{"compound": "TaV2Mo5", "space_group": "#139", "method": "DFT (LDA)", "density of states within about 0.2 eV of the Fermi energy [states/eV per atom]": 0.542}